DFT results

Calculations on monoclinic CaGa<sub>4</sub> in C2/m with r²SCAN yield a ħΩ_p of 3.3 eV, an rms Fermi velocity of 0.74 ×10⁶ m/s, an electron–phonon coupling-weighted log-average phonon energy ħω_log of 10 meV, a ħω̄_2 of 14 meV, an electron-phonon coupling constant λ times mean square phonon energy of 75 meV² and a median phonon energy weighted by α²F(ω)/ω of 9.4 meV. With r²SCAN and r²SCAN+rVV10, we obtain for cubic In<sub>3</sub>AlAs<sub>4</sub> in P-43m an ε<sub>∞</sub> of 11.0, an ionic contribution to the dielectric constant of 2.64, a refractive index n of 3.31, a birefringence magnitude of 0.000, a sub-bandgap reflectance of 0.287 and a clamped-ion polarisability of 39.1 Å³ per formula unit.